Simulation summary

crystal; space group; case; functional; average distance between the defect C atom and 2 neighboring O atoms [Å]
HZO; Pc; Y_{Zr}–C_{O} center, polar ortho. phase, Hf and Zr (001) planes stacked alternately, O site of coordination number 4, net charge +2, C1 defect symmetry; RPBE at r2SCAN's lattice; 1.399